Calculated properties

Formula & Symmetry & Functional & Cell volume per atom [Å³ per atom] \\
\hline
LiBaInP2 & P21/c & DFT-PBE & 25.3 \\